Simulation summary

Task: estimate the DFT-r2SCAN result for a Zn atom (bonded to 5 O; 3.50 Å from the defect) at interstitial H (charge -1; as H on metal; nearest metals Ga at 1.7 Å, Zn at 1.8 Å, Ga at 2.2 Å, Zn at 3.0 Å and Ga at 3.1 Å) in amorphous Ga-Zn mixed oxide with a molar Ga-to-Zn ratio of 2:1 (remark: such values missed their lab check; a learned potential made the glass; usually not the lowest form at this charge).
Answer: electric quadrupole interaction constant C_Q(⁶⁷Zn) 23.0 MHz and EFG asymmetry parameter η 0.81

Q: What does HSE06 on r2SCAN geometries give for a Zn atom (neighbours O at 1.92, 1.93 and 1.98 Å; H at 1.75 Å; nearest metal Ga at 2.96 Å; 1.75 Å from the defect) at an O vacancy holding two H (charge 0; as two H on metals; the missing O was bonded to 4 In; nearest metals In at 2.1 Å, In at 2.2 Å, In at 2.4 Å, In at 2.6 Å and In at 3.8 Å) in amorphous In-Ga-Zn-O (In:Ga:Zn = 3:1:1) (remark: such values missed their lab check; a learned potential made the glass; the structure isn't a minimum in HSE06)?
A: The electric quadrupole interaction constant C_Q(⁶⁷Zn) is 21.8 MHz and the EFG asymmetry parameter η is 0.74.